First-principles data

Ag4SiGeS6 (P1) | hybrid DFT (HSE06) | theoretical VBM–CBM gap 2.02 eV
Cu2HgPbS2Se2 (Fmm2), on the lattice of Cu2HgGeS2Se2 | v2-sregTM | mean density of states in a window of roughly ±0.2 eV centred on E_F 0.146 states/eV per atom
inverse perovskite Ca3SnO, at 1 GPa | hybrid DFT (HSE06) | theoretical VBM–CBM gap 0.42 eV
MgGeAl2In2Se8 (No. 8) | DFT (PBEsol) | mean density of states in a window of roughly ±0.4 eV centred on E_F 0.126 states/eV per atom
Cu2HgSiSeTe3 (No. 9) | PET-MAD-S 1.6 (machine-learned potential) | formation energy per atom -0.10 eV/atom
Rb2PdSSe (No. 12), C2/m order with 50% unlike pairs | DFT (r2SCAN) | E − E(Imm2 ordering) -0.856 meV atom⁻¹
Y2TaNbO8 (No. 3), on the lattice of In2TaNbO8 | hybrid DFT (HSE06) | theoretical VBM–CBM gap 5.33 eV
UPt4B (No. 191), +1.5% biaxial strain in the (11-20) plane, other dimensions held | PBEsol+SOC | mean density of states in a window of roughly ±0.4 eV centred on E_F 1.228 states/eV per atom | maximum atom-resolved spin moment 1.791 μ_B | maximum absolute local orbital moment 3.153 μ_B
TaOBr2I (No. 12) | GW (G₀W₀@HSE06) | theoretical VBM–CBM gap 3.22 eV
Sc3IrRhGa (I4/mmm) | PET-MAD-S 1.6 (machine-learned potential) | G_VRH 44.15 GPa | modulus of elasticity (Hill average) 117.8 GPa | elastic stiffness constant C11 190.6 GPa | elastic stiffness constant C12 61.76 GPa | elastic stiffness constant C13 103.0 GPa | elastic stiffness constant C33 144.4 GPa
YCuS2 (No. 12), on the lattice of YCuSe2 | DFT (r2SCAN) | bulk elastic modulus 36 GPa
Mn2Ir3Ge (P-3m1), at 6 GPa | DFT (PBEsol) (remark: doubtful: two programs disagree under PBEsol) | spin polarization near E_F 39.09 %
γ-magnesium orthogermanate, at 10 GPa | hybrid DFT (HSE06) | theoretical smallest valence-to-conduction band gap at the same k-point 5.704 eV | harmonic mean of the directional hole effective masses 0.924 m0 [experiment: Mg2GeO4 (spinel, Fd-3m): optical gap = 5.1 eV (film, spectroscopic ellipsometry)]
Al2Bi2Se5 (P-3m1), on the lattice of In2Bi2Se5 | TASK | mean density of states in a window of roughly ±0.2 eV centred on E_F 0.240 states/eV per atom
YLuPt2In4 (Amm2) | hybrid DFT (HSE06) | formation energy per atom -0.90 eV/atom
LiZn5Ga4 (No. 166) | hybrid DFT (HSE06) | theoretical VBM–CBM gap 0.00 eV
CoSb2-type iridium pernitride, +1% uniaxial strain along [010] | MS1 | electron effective mass m* 1.48 m0
HfScRu (No. 47) | DFT (LDA) (remark: doubtful: it includes the strain energy of another functional's geometry) | formation energy per atom -0.42 eV/atom
HfTa3N4 (C2/m) | PET-MAD-S 1.6 (machine-learned potential) | volume per atom 11.0 Å³/atom
Nd2CoO4 (No. 139) | DFT (r2SCAN) | formation energy per atom -2.82 eV/atom
Sc3TiN2 (No. 194), at 6 GPa | PET-MAD-S 1.6 (machine-learned potential) | volume per atom 14.0 Å³/atom
BaHg2BiSb (No. 11) | PET-OMat-S (machine-learned potential) | G_VRH 4.46 GPa | modulus of elasticity (Hill average) 12.79 GPa | Poisson's ratio (Hill) 0.436 | longitudinal sound velocity v_l (polycrystalline) 2.119 km/s | shear sound speed (polycrystalline) 0.715 km/s | elastic-constant Debye temperature T_D 75.41 K
La2Au3Sn6 (No. 107) | PET-OMat-S (machine-learned potential) (remark: without LO-TO splitting) | highest optical phonon frequency at Γ 189 cm^-1
Ru2NiAl3 (No. 123), +1.6% uniaxial strain along [001] | DFT (r2SCAN) | unit cell dimension a 2.963 Å | c-axis length 8.820 Å | ρ_calc 7.331 g/cm^3 | mean nearest-neighbour (NN) spacing 2.546 Å | smallest first-neighbour distance of aluminum 2.533 Å | longest center-to-vertex distance in the Al coordination polyhedron 2.963 Å